Calculated properties

Task: estimate the HSE result for tiemannite (HgSe).
Answer: theoretical highest occupied to lowest unoccupied eigenvalue gap 0.180 eV

Task: estimate the rVV10 result for a neutral Cu interstitial defect in In$_{2}$BiSbTe$_{6}$ in Cm (30-atom cell).
Answer: theoretical highest occupied to lowest unoccupied eigenvalue gap 0.000 eV

Q: What does HSE give for substitutional Mo on the Cu site in stannite-type SnHgCu$_{2}$Te$_{4}$ (1 in 8)?
A: The theoretical highest occupied to lowest unoccupied eigenvalue gap is 0.000 eV.

Task: estimate the HLE17 result for substitutional P on the Al site in AlAs (1 in 27).
Answer: theoretical highest occupied to lowest unoccupied eigenvalue gap 0.745 eV

Task: estimate the r2SCAN+D3(BJ) result for substitutional P on the Te site (next to 4 Te and 2 Zr) in ZrTe$_{5}$ in Cmcm (1 in 30).
Answer: theoretical highest occupied to lowest unoccupied eigenvalue gap 0.000 eV

Task: estimate the DD-r2SCANH result for a neutral missing Ge atom (site 1 of 2) in SnGe$_{2}$Si$_{5}$ in Pmm2 (32-atom cell) (remark: doubtful: the moment doesn't fit the electron count, so bands are partly filled on this k-mesh).
Answer: theoretical highest occupied to lowest unoccupied eigenvalue gap 0.000 eV, total spin magnetic moment of the cell 0.750 Bohr magnetons and largest single-site spin moment (m$_{max}$) 0.099 Bohr magnetons

Q: What does LDA give for substitutional B on the Sn site in 1T-SnSe$_{2}$ in P$\bar{3}$m1 (1 in 9)?
A: The theoretical highest occupied to lowest unoccupied eigenvalue gap is 0.000 eV.

Q: What does r²SCAN give for a neutral Cd-on-Sn antisite (site 2 of 2) in PbCdSn2Se4 in P2/m (32-atom cell)?
A: The theoretical highest occupied to lowest unoccupied eigenvalue gap is 0.138 eV.

Task: estimate the GAM result for CrRbCl$_{3}$ in P$\bar{1}$ (remark: not the ground state).
Answer: theoretical highest occupied to lowest unoccupied eigenvalue gap 0.197 eV

Task: estimate the HISS result for a neutral missing Fe atom (site 2 of 3) in Fe$_{2}$Ge$_{3}$ in P$\bar{4}$c2 (40-atom cell) (remark: doubtful: the run may have ended in a false, metastable or unconverged electronic or spin state).
Answer: theoretical highest occupied to lowest unoccupied eigenvalue gap 0.000 eV

Task: estimate the GGA-PBEsol result for substitutional Ni on the Zn site (site 1 of 3) in Zn$_{4}$CdMg$_{3}$O$_{8}$ in C2 (1 in 8).
Answer: theoretical highest occupied to lowest unoccupied eigenvalue gap 0.000 eV

Q: What does HSE give for substitutional Cd on the Tl site in TlGeVCl$_{6}$ in P312 (25% Cd)?
A: The theoretical highest occupied to lowest unoccupied eigenvalue gap is 0.289 eV, the total spin magnetic moment of the cell is 9 Bohr magnetons and the largest single-site spin moment (m$_{max}$) is 2.557 Bohr magnetons.

Task: estimate the HSE12s result for ZnCu$_{2}$GeTe$_{4}$ in I$\bar{4}$2m.
Answer: theoretical highest occupied to lowest unoccupied eigenvalue gap 0.449 eV

Task: estimate the optB88-vdW result for Ga substituting for Sb in rhombohedral Sb2Te3 in R-3m (1 in 14).
Answer: theoretical highest occupied to lowest unoccupied eigenvalue gap 0.180 eV

Q: What does HLE17 give for Br substituting for Se (site 2 of 4) in In2GaSe2S in P3m1 (1 in 16)?
A: The theoretical highest occupied to lowest unoccupied eigenvalue gap is 0.000 eV.

Q: What does B3LYP give for a neutral missing In atom (site 2 of 8) in In$_{8}$As$_{3}$Sb$_{5}$ in R3m (48-atom cell) (remark: doubtful)?
A: The theoretical highest occupied to lowest unoccupied eigenvalue gap is 0.000 eV and the total spin magnetic moment of the cell is 1 Bohr magnetons.

Task: estimate the HSE result for Y substituting for Ca in antiperovskite Ca3SnO in Pm-3m (1 in 21).
Answer: theoretical highest occupied to lowest unoccupied eigenvalue gap 0.000 eV

Task: estimate the HSE result for Sn$_{4}$Pd$_{11}$Al in P4/mmm (middle pair).
Answer: theoretical highest occupied to lowest unoccupied eigenvalue gap 0.000 eV

Task: estimate the rVV10 result for Ga$_{2}$In$_{2}$SSe$_{3}$ in P1.
Answer: theoretical highest occupied to lowest unoccupied eigenvalue gap 0.134 eV

Task: estimate the GW (G0W0@r2SCAN) result for substitutional Hg on the Tl site in TlBr in P6$_{3}$/mmc (1 in 18).
Answer: theoretical highest occupied to lowest unoccupied eigenvalue gap 1.461 eV

Task: estimate the GGA-PBEsol result for substitutional Al on the Cd site in SnCdK$_{2}$ in Cmcm (1 in 8).
Answer: theoretical highest occupied to lowest unoccupied eigenvalue gap 0.000 eV

Q: What does HISS give for Ir substituting for Ti in ilmenite-type ZnTiO3 in R-3 (12.5% Ir)?
A: The theoretical highest occupied to lowest unoccupied eigenvalue gap is 2.631 eV, the total spin magnetic moment of the cell is 1 Bohr magnetons and the largest single-site spin moment (m$_{max}$) is 0.632 Bohr magnetons.

Q: What does SOGGA give for a neutral missing Ga atom (site 1 of 4) in AlGa$_{4}$AsSb$_{4}$ in Imm2 (30-atom cell)?
A: The theoretical highest occupied to lowest unoccupied eigenvalue gap is 0.000 eV.

Task: estimate the HISS result for substitutional Ti on the vanadium site in V$_{2}$Ca$_{3}$O$_{8}$ in C2/m (1 in 8).
Answer: theoretical highest occupied to lowest unoccupied eigenvalue gap 3.275 eV, total spin magnetic moment of the cell 1 Bohr magnetons and largest single-site spin moment (m$_{max}$) 0.806 Bohr magnetons

Q: What does HSE give for Co substituting for Si (site 4 of 5) in SiC in P3m1 (1 in 20) (remark: doubtful: the step to a band edge, which was taken from another method's bands, may not hold here)?
A: The theoretical highest occupied to lowest unoccupied eigenvalue gap is 0.000 eV.

Q: What does LDA give for P substituting for Sb (next to 3 Cd and 1 Sb) in Cd3Tl2Sb3 in P-1 (1 in 12)?
A: The theoretical highest occupied to lowest unoccupied eigenvalue gap is 0.000 eV.

Q: What does GGA-PBEsol give for Hg$_{3}$Cd$_{3}$SeTe$_{5}$ in P3m1?
A: The theoretical highest occupied to lowest unoccupied eigenvalue gap is 0.000 eV.

Q: What does HSE give for substitutional Si on the Al site (site 5 of 7) in Al$_{7}$GaP$_{7}$As in Cm (14.3% Si)?
A: The theoretical highest occupied to lowest unoccupied eigenvalue gap is 0.000 eV.

Q: What does r2SCAN+D3(BJ)-ATM give for neutral interstitial Cs in HgScCsF$_{6}$ in P312 (27-atom cell)?
A: The theoretical highest occupied to lowest unoccupied eigenvalue gap is 0.597 eV.

Task: estimate the HSE result for Si substituting for Ga (site 2 of 4) in InGa2AsSb2 in P3m1 (1 in 12).
Answer: theoretical highest occupied to lowest unoccupied eigenvalue gap 0.000 eV

Task: estimate the GGA-PBEsol result for Al$_{2}$In$_{5}$P$_{4}$Sb$_{3}$ in Cm.
Answer: theoretical highest occupied to lowest unoccupied eigenvalue gap 0.000 eV

Q: What does HSE give for substitutional Au on the Zn site in WZnO$_{4}$ in P2/c (1 in 4)?
A: The theoretical highest occupied to lowest unoccupied eigenvalue gap is 1.247 eV, the total spin magnetic moment of the cell is 1 Bohr magnetons and the largest single-site spin moment (m$_{max}$) is 0.558 Bohr magnetons.